Simulation summary

1. rhombohedral iridium sesquisulfide (Ir₂S₃) (space group #167): r²SCAN static permittivity 16.9
2. tetragonal FeTiSbO₆ (space group #102): r2SCAN+U and HSE06 static permittivity 25.8
3. Rb2Te2 (space group Pbam): r2SCAN and r2SCAN+rVV10 static permittivity 9.2
4. orthorhombic rubidium vanadyl phosphate (RbVO(PO₄)) (space group #19): r2SCAN+U and HSE06 static permittivity 5.4
5. monoclinic CuMnGaS₃ (space group #8): r2SCAN and HSE06 static permittivity 8.5
6. rhombohedral Sr₃YRhO₆ (space group #167): r²SCAN static permittivity 13.4
7. LaTeF (space group P63/mmc): r²SCAN static permittivity 19.1
8. Bi6WO12 (space group R-3): r²SCAN static permittivity 51.0
9. tetragonal strontium dioxide (SrO₂) (space group #139): r²SCAN static permittivity 12.3
10. cubic LaRuF₆ (space group #225): r2SCAN and HSE06 (remark: has imaginary modes) static permittivity 5.1
11. cubic indium(III) fluoride (InF₃) (space group #221): r²SCAN static permittivity 5.4
12. 4M-yttrium selenide fluoride: r²SCAN static permittivity 13.3
13. monoclinic Ca₂CoSbO₆ (space group #14): r2SCAN+U and HSE06 static permittivity 19.9
14. tetragonal CaMg₁₄ZnO₁₆ (space group #123): r²SCAN static permittivity 11.7
15. Cs2Cu3ZrF12 (space group R-3m): r2SCAN and HSE06 static permittivity 11.3
16. tetragonal CuGaCl₄ (space group #112): r²SCAN static permittivity 5.0